DFT (r2SCAN) gives an O atom (bonded to 1 Ga and 2 Zn; 3.34 Å from the defect) at an O vacancy holding two H (charge +2; as one H on metal and a hydroxyl; the missing O was bonded to 1 In and 3 Zn; nearest metals Zn at 1.9 Å, In at 1.9 Å, Zn at 2.0 Å, Zn at 3.1 Å and Zn at 3.2 Å) in underdense amorphous InGaZnO₄ of density 4.75 g/cm³ (remark: not checked against measurements; a learned potential made the glass; without the cell's charged background, about 0.2 eV higher per unit of positive charge; with the core hole its sign may differ) an O 1s binding energy shift in the initial-state approximation, relative to the O mean in the pristine film of -0.08 eV and an O 1s binding energy shift without final-state effects, relative to the same atom in the absence of the defect of 0.06 eV.